First-principles data

La3Ga4Al7 (C2/m), Al and Ga on each other's sites, charge: 0 by r2SCAN => energy to exchange two nearby atoms 0.06 eV
Al₂Ba₃Si₂ (Immm, orthorhombic), aluminum–silicon anti-site defect pair, charge: 0 by r2SCAN => energy to exchange two nearby atoms 0.36 eV
zircon-type lutetium vanadate (I4₁/amd, tetragonal), lutetium–vanadium anti-site defect pair, charge: 0 by r2SCAN => energy to exchange two nearby atoms 6.58 eV
LaSn (Cmcm), La and Sn on each other's sites, charge: 0 by r2SCAN => energy to exchange two nearby atoms 3.76 eV
ilmenite zinc tin trioxide, tin–zinc anti-site defect pair, charge: 0 by r2SCAN => energy to exchange two nearby atoms -0.03 eV
TiHf₃O₈ (I4̄2m, tetragonal), hafnium–titanium anti-site defect pair, charge: 0 by r2SCAN => energy to exchange two nearby atoms 0.37 eV
Zr5Sn4 (P63/mcm), Sn and Zr on each other's sites, charge: 0 by r2SCAN => energy to exchange two nearby atoms 3.10 eV
Pd₉Mn₇ (I4/mmm, tetragonal), manganese–palladium anti-site defect pair, charge: 0 by r2SCAN => energy to exchange two nearby atoms 0.13 eV